Relaxed structures from a DFT study of Ti on In's site at the In core of the 30° Shockley partial in InP (F-43m)

They can include metastable forms and reference structures, such as a clean host or a free molecule. Learned potentials proposed many of the starting structures, and made any amorphous part.

The defect in the dipole's cell (In287P288Ti, net moment 1 μB), relaxed in r2SCAN:
576
Lattice="22.3452 -20.4671 0.9988 21.172 20.4671 -0.9253 0 0 16.707" pbc="T T T"
P 13.006 9.791 -0.406
In 27.55 7.216 -0.255
P 27.514 9.773 -0.256
In 15.435 10.632 -0.275
In 29.909 10.641 -0.34
P 17.895 6.387 -0.227
P 25.143 6.371 -0.195
In 20.315 7.226 -0.192
P 20.285 9.782 -0.206
In 22.699 10.628 -0.202
P 15.467 13.193 -0.248
P 22.699 13.185 -0.161
In 17.891 14.043 -0.171
In 25.105 14.036 -0.197
In 25.218 3.815 -0.135
P 17.966 16.601 -0.076
P 25.131 16.592 -0.113
In 20.389 17.471 -0.055
In 15.858 0.442 0.034
In 22.939 0.41 0.023
P 13.521 -0.479 0.139
In 27.986 -2.996 0.234
In 13.547 -3.035 0.294
P 30.528 -7.228 0.391
P 32.976 -3.74 0.368
In 11.177 -6.57 0.486
In 32.948 -6.319 0.483
P 11.225 -4.054 0.496
P 8.737 -7.284 0.622
In 6.347 -3.004 0.74
In 35.417 -2.924 0.849
P 6.396 -0.44 0.874
In 4.061 0.471 0.995
P 42.965 -0.438 1.101
In 40.57 0.428 1.168
P 4.409 3.006 1.246
P 35.622 -0.391 1.279
In 6.86 3.836 1.306
P 6.923 6.391 1.421
In 35.929 3.887 1.519
P 9.976 -0.638 1.632
P 35.974 6.439 1.559
In 9.361 7.208 1.617
P 11.893 2.923 1.719
P 33.524 3.127 1.69
In 31.147 7.284 1.703
P 31.131 9.831 1.732
In 11.795 10.675 1.665
In 14.303 3.828 1.845
P 14.245 6.385 1.764
P 28.763 6.383 1.827
P 16.654 9.787 1.824
In 26.312 10.625 1.84
In 28.826 3.822 1.888
P 21.525 6.375 1.904
In 16.67 7.229 1.851
In 23.937 7.221 1.893
P 23.904 9.778 1.884
In 19.075 10.633 1.881
P 19.092 13.191 1.921
P 26.305 13.182 1.876
In 21.507 14.045 1.937
P 31.263 -0.454 1.979
P 19.183 2.974 1.953
P 26.427 2.965 1.956
In 21.597 3.82 1.968
P 21.567 16.603 2.03
In 23.977 17.47 2.002
P 24.173 -0.449 2.107
In 12.244 0.412 2.143
In 19.346 0.424 2.133
In 26.574 0.41 2.07
In 21.937 -16.612 2.249
P 16.944 -0.427 2.185
P 19.532 -17.479 2.299
P 22.009 -14.054 2.335
In 24.422 -13.192 2.334
P 24.414 -10.625 2.284
In 21.997 -6.406 2.326
P 21.926 -3.849 2.257
In 17.1 -2.98 2.299
In 24.338 -3 2.269
In 33.509 0.66 2.332
In 17.205 -13.188 2.399
P 17.209 -10.634 2.425
In 19.619 -9.792 2.366
In 26.852 -9.813 2.413
P 26.851 -7.253 2.383
P 19.579 -7.236 2.359
In 14.751 -6.405 2.449
P 14.706 -3.847 2.409
P 29.229 -3.841 2.355
In 31.65 -2.952 2.392
In 29.273 -6.398 2.458
In 9.962 -3.104 2.478
P 31.728 -10.684 2.561
In 12.376 -9.821 2.568
P 12.356 -7.27 2.611
P 34.163 -7.217 2.599
In 7.532 -6.437 2.718
In 36.598 -6.397 2.827
P 7.559 -3.885 2.778
In 7.827 0.431 2.805
P 36.659 -3.838 2.919
In 39.106 -3.006 3.018
P 2.976 -0.437 3.103
P 39.373 -0.457 3.237
In 0.588 0.439 3.162
In 36.981 0.375 3.35
P 8.136 2.932 3.378
P 37.1 2.959 3.572
In 10.593 3.728 3.747
P 10.585 6.311 3.729
In 34.777 7.268 3.665
In 32.381 3.985 3.806
P 32.347 6.514 3.795
In 13.001 7.216 3.834
P 13.006 9.789 3.773
In 29.926 10.656 3.832
In 27.557 7.234 3.917
P 27.525 9.791 3.919
In 15.431 10.639 3.903
P 15.455 13.202 3.929
P 15.525 2.971 3.97
P 30.036 2.966 3.964
In 17.954 3.817 4.027
In 25.218 3.819 4.037
P 17.888 6.374 3.952
P 25.152 6.377 3.978
In 20.308 7.222 3.987
P 20.287 9.78 3.97
In 22.701 10.632 3.975
P 22.715 13.193 4.014
In 17.881 14.043 4.011
In 25.124 14.051 3.979
In 30.122 0.386 4.107
P 22.815 2.967 4.063
P 17.945 16.601 4.113
P 25.191 16.614 4.061
In 20.365 17.466 4.127
P 27.731 -0.453 4.197
P 20.581 -0.444 4.205
In 15.659 0.426 4.236
In 22.975 0.414 4.187
P 23.131 -17.469 4.335
In 25.55 -16.605 4.337
In 20.72 -2.998 4.343
In 18.318 -16.627 4.397
P 25.627 -14.047 4.427
In 20.798 -13.207 4.429
In 23.23 -9.802 4.426
P 23.208 -7.245 4.43
P 18.316 -3.841 4.38
P 25.562 -3.848 4.377
In 27.982 -2.995 4.419
P 13.219 -0.435 4.368
P 18.391 -14.064 4.474
In 28.053 -13.207 4.499
P 20.815 -10.648 4.458
P 28.087 -10.646 4.512
In 16.007 -9.798 4.527
P 15.974 -7.247 4.52
In 18.377 -6.395 4.451
In 25.626 -6.404 4.46
P 32.989 -3.729 4.542
In 13.475 -2.986 4.476
P 13.607 -10.656 4.623
In 30.516 -9.794 4.626
P 30.53 -7.222 4.566
In 11.114 -6.361 4.672
In 32.951 -6.312 4.658
P 11.057 -3.769 4.689
P 8.732 -7.257 4.798
In 6.434 -2.997 4.908
In 35.457 -2.969 5.02
P 6.739 -0.437 4.998
In 4.294 0.433 5.136
In 33.595 0.652 5.131
P 42.885 -0.441 5.292
In 40.494 0.429 5.372
P 4.444 2.989 5.41
P 35.842 -0.471 5.483
In 6.883 3.82 5.462
P 6.932 6.382 5.584
In 35.954 3.894 5.678
P 35.98 6.444 5.742
In 9.363 7.209 5.786
In 11.792 10.676 5.839
P 11.84 2.887 5.926
P 33.566 3.104 5.863
P 14.23 6.361 5.946
In 31.141 7.296 5.902
P 31.13 9.84 5.913
In 14.273 3.797 6.033
In 28.815 3.829 6.03
P 28.758 6.39 6
In 16.658 7.217 6.026
P 16.649 9.778 5.998
In 26.311 10.619 6.016
P 19.191 2.972 6.126
P 26.418 2.968 6.13
In 21.603 3.819 6.143
P 21.528 6.374 6.078
In 23.939 7.219 6.066
P 23.903 9.775 6.06
In 19.071 10.627 6.056
P 19.095 13.186 6.092
P 26.298 13.174 6.059
In 21.509 14.045 6.107
P 31.47 -0.382 6.181
P 21.575 16.604 6.194
In 23.984 17.48 6.158
P 16.967 -0.437 6.281
P 24.147 -0.448 6.301
In 19.363 0.421 6.266
In 26.538 0.414 6.271
In 21.923 -16.614 6.43
P 21.925 -3.844 6.447
P 19.514 -17.479 6.476
P 22.001 -14.056 6.513
In 24.414 -13.197 6.515
P 24.443 -10.638 6.532
P 19.582 -7.238 6.543
In 21.995 -6.399 6.517
P 14.708 -3.857 6.536
P 29.259 -3.816 6.529
In 17.101 -2.989 6.455
In 24.338 -2.997 6.451
In 17.209 -13.189 6.576
P 17.208 -10.635 6.612
In 19.617 -9.793 6.555
In 26.867 -9.796 6.593
P 26.866 -7.236 6.56
In 14.757 -6.412 6.607
In 29.29 -6.378 6.635
In 31.681 -2.906 6.569
In 12.101 0.403 6.564
P 31.725 -10.684 6.734
In 12.378 -9.827 6.703
P 12.36 -7.277 6.699
P 34.16 -7.217 6.776
In 7.526 -6.451 6.907
In 9.925 -3.103 6.918
In 36.594 -6.401 7.018
P 7.527 -3.904 6.999
P 36.646 -3.844 7.127
In 39.086 -2.993 7.208
P 3.008 -0.424 7.19
In 7.682 0.45 7.231
In 0.611 0.438 7.279
P 39.313 -0.441 7.462
In 36.92 0.453 7.606
P 8.09 2.969 7.58
P 9.931 -0.629 7.743
P 37.101 3.008 7.762
In 34.763 7.28 7.842
In 10.56 3.747 7.943
P 10.574 6.326 7.907
P 13.003 9.792 7.948
In 32.366 3.902 7.954
P 32.354 6.456 7.962
In 12.996 7.219 8.011
In 29.91 10.641 8.014
P 15.555 2.976 8.142
P 29.999 3 8.129
P 17.896 6.387 8.126
In 27.551 7.216 8.098
P 20.285 9.782 8.147
P 27.515 9.774 8.098
In 15.433 10.632 8.079
P 15.466 13.193 8.105
In 30.178 0.452 8.211
P 22.812 2.965 8.244
In 17.969 3.835 8.197
In 25.219 3.816 8.218
P 25.144 6.372 8.158
In 20.315 7.226 8.162
In 22.699 10.628 8.152
P 22.699 13.185 8.192
In 17.89 14.043 8.183
In 25.105 14.036 8.156
P 25.131 16.592 8.241
P 27.784 -0.436 8.343
P 17.966 16.601 8.277
In 20.389 17.471 8.299
P 20.535 -0.436 8.392
In 15.858 0.442 8.387
In 22.94 0.412 8.376
P 23.139 -17.473 8.502
In 25.56 -16.609 8.499
In 20.702 -2.988 8.523
P 13.521 -0.479 8.493
In 18.331 -16.618 8.583
P 25.63 -14.051 8.599
In 20.801 -13.206 8.611
P 20.821 -10.647 8.641
In 23.233 -9.798 8.635
P 23.217 -7.242 8.611
In 18.364 -6.391 8.629
In 25.635 -6.395 8.637
P 18.294 -3.834 8.559
P 25.577 -3.839 8.552
In 13.547 -3.035 8.648
In 27.997 -2.98 8.588
P 18.395 -14.058 8.655
In 28.059 -13.219 8.668
P 28.087 -10.654 8.691
In 15.989 -9.795 8.706
P 15.956 -7.238 8.701
P 30.528 -7.227 8.745
P 32.976 -3.74 8.722
P 13.578 -10.63 8.801
In 30.514 -9.8 8.804
In 11.177 -6.57 8.839
In 32.949 -6.32 8.837
P 11.225 -4.054 8.849
P 8.737 -7.284 8.975
In 6.346 -3.003 9.093
In 35.416 -2.926 9.203
P 6.395 -0.439 9.228
In 4.061 0.474 9.35
P 42.965 -0.438 9.456
In 40.57 0.425 9.522
P 35.621 -0.394 9.635
P 4.406 3.01 9.602
In 6.859 3.837 9.66
P 6.921 6.393 9.775
In 35.927 3.885 9.873
P 35.971 6.437 9.913
P 9.976 -0.638 9.986
P 33.522 3.126 10.044
In 9.359 7.209 9.971
In 11.792 10.675 10.019
P 11.892 2.924 10.072
P 14.245 6.385 10.117
In 31.148 7.285 10.058
P 31.134 9.832 10.086
In 14.303 3.828 10.197
In 28.827 3.824 10.242
P 28.764 6.385 10.181
In 16.67 7.229 10.204
In 23.937 7.221 10.247
P 16.654 9.787 10.177
P 23.904 9.778 10.237
In 19.075 10.633 10.234
In 26.313 10.625 10.193
P 26.305 13.182 10.23
P 31.264 -0.454 10.332
P 19.183 2.973 10.306
P 26.428 2.968 10.311
In 21.597 3.82 10.322
P 21.525 6.375 10.257
P 19.092 13.191 10.274
In 21.506 14.045 10.29
In 26.575 0.413 10.424
P 21.567 16.603 10.384
In 23.977 17.47 10.355
P 16.944 -0.427 10.538
P 24.174 -0.443 10.462
In 12.244 0.412 10.496
In 19.346 0.424 10.486
In 21.937 -16.618 10.605
P 21.929 -3.841 10.616
In 24.342 -2.994 10.623
P 19.531 -17.482 10.653
P 22.007 -14.06 10.691
In 24.421 -13.208 10.698
P 24.442 -10.648 10.74
In 19.615 -9.794 10.732
P 19.584 -7.238 10.712
P 26.856 -7.247 10.739
In 21.997 -6.397 10.693
P 29.232 -3.839 10.71
In 17.101 -2.981 10.652
In 31.652 -2.951 10.747
In 33.509 0.659 10.687
In 17.202 -13.193 10.753
P 17.206 -10.638 10.782
In 26.864 -9.806 10.775
In 14.752 -6.405 10.802
In 29.278 -6.395 10.814
P 14.707 -3.848 10.762
In 9.962 -3.104 10.832
P 31.723 -10.683 10.917
In 12.379 -9.821 10.923
P 12.357 -7.27 10.964
P 34.162 -7.217 10.954
In 7.532 -6.437 11.071
P 7.559 -3.885 11.131
In 36.597 -6.397 11.182
In 7.828 0.432 11.158
P 36.659 -3.838 11.274
In 39.106 -3.007 11.372
P 2.976 -0.437 11.456
In 0.588 0.439 11.517
P 39.373 -0.458 11.593
In 36.981 0.374 11.705
P 8.136 2.932 11.731
P 37.1 2.959 11.926
In 34.778 7.268 12.02
In 10.593 3.728 12.1
P 10.585 6.312 12.082
P 13.005 9.789 12.126
In 32.381 3.985 12.161
P 32.347 6.514 12.15
In 13.002 7.216 12.187
In 29.927 10.656 12.186
P 15.525 2.971 12.323
P 30.036 2.966 12.318
P 17.888 6.374 12.305
P 25.152 6.377 12.332
In 20.308 7.221 12.34
In 27.557 7.234 12.271
P 20.287 9.78 12.323
P 27.525 9.791 12.273
In 15.431 10.638 12.256
In 22.701 10.632 12.329
P 15.455 13.201 12.283
In 25.124 14.051 12.333
P 22.815 2.967 12.417
In 17.954 3.817 12.38
In 25.218 3.82 12.391
P 22.715 13.192 12.367
In 17.881 14.043 12.365
P 25.191 16.614 12.415
In 22.975 0.415 12.542
In 30.122 0.386 12.46
P 17.945 16.6 12.467
In 20.365 17.466 12.481
P 27.731 -0.453 12.55
P 20.581 -0.442 12.56
In 15.659 0.426 12.589
P 23.131 -17.47 12.693
In 25.55 -16.606 12.699
P 18.316 -3.841 12.733
P 25.562 -3.848 12.731
In 20.719 -2.995 12.699
P 13.219 -0.435 12.721
In 18.318 -16.627 12.751
P 18.391 -14.064 12.828
P 25.628 -14.047 12.794
In 20.798 -13.208 12.785
P 20.815 -10.649 12.821
In 23.229 -9.802 12.837
P 23.208 -7.245 12.792
In 18.377 -6.395 12.802
In 25.626 -6.403 12.816
In 13.475 -2.987 12.829
In 27.982 -2.995 12.772
In 28.054 -13.207 12.856
P 28.085 -10.645 12.877
In 16.009 -9.798 12.883
P 15.975 -7.247 12.873
P 30.531 -7.222 12.923
P 32.989 -3.729 12.897
P 13.608 -10.655 12.979
In 30.514 -9.794 12.987
In 11.114 -6.361 13.026
In 32.951 -6.312 13.013
P 11.057 -3.769 13.042
P 8.732 -7.257 13.151
In 6.434 -2.998 13.261
In 35.457 -2.968 13.375
P 6.741 -0.439 13.351
In 4.295 0.429 13.49
In 33.595 0.653 13.486
P 42.884 -0.441 13.646
In 40.495 0.431 13.727
P 35.843 -0.469 13.839
P 4.447 2.984 13.766
In 6.885 3.82 13.816
P 6.935 6.381 13.938
In 35.955 3.896 14.032
P 35.983 6.445 14.097
In 9.365 7.208 14.14
P 33.568 3.104 14.218
In 11.795 10.677 14.193
P 11.841 2.887 14.279
P 14.23 6.361 14.298
In 31.14 7.295 14.256
P 31.129 9.839 14.267
In 14.273 3.796 14.386
In 28.814 3.828 14.384
P 21.527 6.374 14.432
P 28.757 6.388 14.354
In 16.658 7.217 14.38
In 23.939 7.219 14.42
P 16.649 9.778 14.351
P 23.903 9.775 14.413
In 19.072 10.626 14.409
In 26.311 10.619 14.37
P 19.095 13.185 14.446
P 26.298 13.174 14.413
P 31.469 -0.383 14.535
P 19.19 2.974 14.48
P 26.417 2.966 14.484
In 21.602 3.819 14.497
In 21.509 14.044 14.461
P 21.575 16.603 14.548
In 23.984 17.479 14.512
P 16.966 -0.437 14.634
In 19.362 0.423 14.621
In 26.536 0.411 14.625
P 24.146 -0.452 14.655
P 19.515 -17.476 14.83
In 21.923 -16.609 14.786
P 21.921 -3.846 14.803
In 17.099 -2.989 14.808
In 24.333 -3.003 14.805
P 22.004 -14.05 14.869
In 17.212 -13.184 14.93
In 24.416 -13.182 14.879
In 19.624 -9.791 14.924
P 19.577 -7.235 14.895
P 26.861 -7.24 14.915
In 21.993 -6.402 14.882
P 14.707 -3.857 14.889
P 29.257 -3.818 14.883
In 31.68 -2.907 14.923
In 12.101 0.402 14.917
P 17.213 -10.631 14.971
P 24.411 -10.616 14.988
In 26.854 -9.801 14.957
In 14.757 -6.412 14.959
In 29.286 -6.38 14.991
P 31.729 -10.685 15.09
In 12.377 -9.827 15.057
P 12.359 -7.277 15.053
P 34.161 -7.217 15.13
In 7.526 -6.452 15.26
In 9.926 -3.104 15.271
In 36.595 -6.401 15.371
P 7.527 -3.904 15.352
P 36.647 -3.843 15.481
P 3.008 -0.426 15.544
In 39.086 -2.992 15.561
In 0.611 0.438 15.632
In 7.682 0.45 15.585
P 39.314 -0.44 15.816
P 8.091 2.968 15.934
In 36.924 0.459 15.959
P 9.931 -0.63 16.097
P 37.109 3.017 16.116
In 34.762 7.279 16.195
In 10.561 3.746 16.296
In 32.364 3.899 16.308
P 10.576 6.324 16.261
P 32.354 6.454 16.316
In 12.997 7.219 16.364
P 15.555 2.976 16.496
P 29.997 2.994 16.483
In 30.172 0.445 16.565
P 22.811 2.964 16.598
In 17.968 3.835 16.551
P 20.533 -0.435 16.746
P 27.777 -0.448 16.697
P 23.14 -17.472 16.856
In 18.34 -16.604 16.937
In 25.561 -16.612 16.852
P 25.562 -3.864 16.905
P 18.291 -3.832 16.913
In 20.699 -2.987 16.876
P 25.635 -14.057 16.953
P 18.412 -14.037 17.008
In 20.82 -13.172 16.965
In 28.061 -13.22 17.021
P 28.094 -10.655 17.045
P 20.906 -10.592 16.998
Ti 23.234 -9.796 16.989
P 23.191 -7.338 16.959
In 18.361 -6.39 16.982
In 25.609 -6.425 16.991
In 15.986 -9.794 17.06
P 15.953 -7.237 17.055
P 13.576 -10.63 17.155
In 30.517 -9.8 17.159
